barium magnesium disilicate (P$\bar{4}$2$_{1}$m, tetragonal), Mg$_{\mathrm{Ba}}$, at the defect's most favorable μ limit by r2SCAN with HSE06 band edges → formation energy (charge +1, Fermi level at VBM) 0.52 eV, formation energy (charge 0, Fermi level at VBM) 1.82 eV
lithium orthoniobate (P2/c, monoclinic), Li$_{\mathrm{Nb}}$, at the defect's most favorable μ limit by r2SCAN with HSE06 band edges → formation energy (charge +3, Fermi level at VBM) 1.43 eV, formation energy (charge +2, Fermi level at VBM) 1.76 eV, formation energy (charge +1, Fermi level at VBM) 2.80 eV, formation energy (charge 0, Fermi level at VBM) 4.05 eV, formation energy (charge -1, Fermi level at VBM) 5.88 eV, formation energy (charge -2, Fermi level at VBM) 8.19 eV